DFT results

reaction N2H4* → 2 NH2* on Ru(0001) precovered with 0.6 cymene per nm², 1.59 nm² cell, cymene: p-cymene / rev-vdW-DF2 (remark: not checked against measurements) / ΔE_rxn (species adsorbed separately) -1.78 eV
Si(111) capped by a monolayer of F, one on each topmost Si, etch step (*Si)SiF3 + *Si-F → *Si + *Si + SiF4(g) (SiF4 leaving, with a neighbour's F; once the site has reacted with 2 F2), surface unit cell of 1.15 nm² / rev-vdW-DF2//r2SCAN+rVV10 (remark: r2SCAN+rVV10 missed its lab check on desorption; an adsorbed atom starts beneath the surface) / energy of reaction with the products at infinite separation -0.28 eV / E_des(product) 0.26 eV
SiHCH₃(ads) → CH₃(ads) + SiH(ads) on C49-TiSi₂(021) (Si termination, a < c < b) / rev-vdW-DF2 (remark: not checked against measurements) / ΔE_rxn (species adsorbed separately) -0.43 eV
the reaction CH3N(CH2)CH2O* + O* → CH3N(CH2)CHO* + OH* on Cu(111) / optB88-vdW//rev-vdW-DF2 (remark: not checked against measurements) / ΔE_rxn (species adsorbed separately) -0.73 eV
Al₂O₃ (amorphous), reaction Al-O + HCl → Al-Cl + H-O of one molecule with one Al-O bond, averaged over 3 representative bonds / r2SCAN on r2SCAN+rVV10 geometries (remark: the same calculation in r2SCAN+rVV10 missed its lab check on reaction energies; a learned potential made the glass; the search is unsure in glasses with a metal; many such bonds gave no path; at some sites the attacked bond doesn't fully break) / energy of the product minus that of the free molecule plus the empty glass 2.96 eV
bare (110) face of molybdenum, reaction [O]* + Mo(NMe2)4 → NMe2* + [O]Mo(NMe2)3 (Mo(NMe2)4 = tetrakis(dimethylamido)molybdenum) at a full inhibitor layer of acetic acid (bound by AcOH → C2H3O* + O* + ½ H2; 3.9 per nm²), 1.54 nm² surface unit cell / r2SCAN+rVV10 (remark: not checked against measurements) / energy of the separated products relative to the separated reactants 0.70 eV
amorphous phosphosilicate with a 1:8 phosphorus-to-silicon atom ratio (represented by Si₃₂P₄O₇₄), reaction P-O + H2O → P-OH + H-O of one molecule with one P-O bond, one representative bond, r = 1.57 Å, attacked atom P (neighbors O ×4), leaving atom O (neighbors P ×1, Si ×1, bond angle 132°) / r2SCAN+rVV10 (remark: this method missed its lab check on reaction energies; the glass is a bond-switching model) / energy of the product minus that of the free molecule plus the empty glass -0.03 eV
I2_ad → 2 I_ad step on the Si-terminated (112) slab of tetragonal WSi₂ / RPBE//rev-vdW-DF2 (remark: not checked against measurements) / ΔE_rxn (species adsorbed separately) -1.93 eV
the reaction SiH* → H* + Si* on Si-terminated PtSi(011) (axes b < a < c) / rev-vdW-DF2 (remark: not checked against measurements) / ΔE_rxn (species adsorbed separately) -0.32 eV
the reaction CH3CH(CH3)NC(CH2)NC(CH3)CH3* → CH3CH(CH2)NC(CH2)NC(CH3)CH3* + H* on Ni/Si-terminated NiSi(111) / RPBE//rev-vdW-DF2 (remark: not checked against measurements; the surface itself rearranges) / ΔE_rxn (species adsorbed separately) -0.76 eV
non-crystalline HfO₂ with 6.7 surface OH groups per square nanometer, reaction Hf(NEtMe)4 → HfC12H32N4(H)* (in which the surface's O-H bond parts, with what it took from the surface in brackets; Hf(NEtMe)4 = tetrakis(ethylmethylamido)hafnium) at a full inhibitor layer of butylphosphonic acid (bound by BuPO3H2 + OH* → PC4H10O3* + H2O; 3.3 per nm²), 1.19 nm² surface unit cell / r2SCAN+rVV10 (remark: not checked against measurements; one patch of a glass that a learned potential made) / reaction energy to the adsorbed products, relative to the separated reactants -0.06 eV
reaction Ni(tmeda)(CH3)Cl* → Ni(tmeda)Cl* + CH3* on Al/Ni-terminated NiAl(110), tmeda: tetramethylethylenediamine / r2SCAN+rVV10//rev-vdW-DF2 (remark: this method puts whole depositions too far uphill; a bond is so stretched that an adsorbate may be little more than its pieces) / ΔE_rxn (species adsorbed separately) -0.82 eV
bare (110) face of tungsten, reaction MoO2Cl2 → MoOCl2* + O* at a full inhibitor layer of pyridine (bound by pyridine → C5H4N* + ½ H2; 4.7 per nm²), less one molecule per cell,, 1.48 nm² surface unit cell / optB88-vdW//r2SCAN+rVV10 (remark: not checked against measurements; the inhibitors move aside, over an unknown barrier) / reaction energy to the adsorbed products, relative to the separated reactants -4.17 eV
reaction Co(CH₃)Cl* + H* → CoCl* + CH₄* on the Co(0001) surface / rev-vdW-DF2 (remark: this method puts whole depositions too far uphill) / ΔE_rxn (species adsorbed separately) 0.22 eV
reaction cyclo[CH2CH2CH2CH2CH2]* → cyclo[CH2CH2CH2CH2CH]* + H* on Si-terminated ZrSi2(021) (axes c < a < b) / optB88-vdW//rev-vdW-DF2 (remark: not checked against measurements) / ΔE_rxn (species adsorbed separately) -0.66 eV
Si₂N₂O (amorphous), reaction Si-O + H2O → Si-OH + H-O of one molecule with one Si-O bond, one bond chosen as representative, 1.64 Å long, coordination 1 O + 3 N at the attacked Si and 2 Si at the leaving O, angle at that O 114° / rev-vdW-DF2 on r2SCAN+rVV10 geometries (remark: the same calculation in r2SCAN+rVV10 missed its lab check on reaction energies; a learned potential made the glass; other bonds change too; the attacked bond doesn't fully break) / energy of the product minus that of the free molecule plus the empty glass 1.23 eV